Computed values

As measured, TiO2 (anatase, I41/amd) has a smallest direct gap of 3.5 eV. When TiO2 (Fd-3m) is calculated with HSE, the computed Eg^dir is 3.221 eV.
We ran WC on monoclinic ordered In0.5Sc0.25Al0.25N (Cm) (-2% uniaxial strain along [100]) and found that its computed Eg^dir is 1.452 eV.